DFT results

Compound	System	Method	Remark	Lattice thermal conductivity at 300 K (free paths limited by boundaries to 20 nm) [W/(m K)]	Lattice thermal conductivity at 300 K (free paths limited by boundaries to 100 nm) [W/(m K)]	Lattice thermal conductivity at 300 K (free paths limited by boundaries to 1000 nm) [W/(m K)]
beta-SiC	Cu dopant on a Si site (Cu(Si)), 1 × 10^20 defects per cm^3, each with charge -1 and 2 unpaired electrons, no phonon scattering by free carriers	r2SCAN + T-matrix and Boltzmann transport	this method missed its lab check on dopants that give free carriers; the defect's scattering is probably a little low; leaves out scattering by the defect's spin or reorientation; may not be converged in the phonon mesh; rough, as its electronic state depends on the k-points; sensitive to a small gap between the defect's levels	27.5	53.9	75.5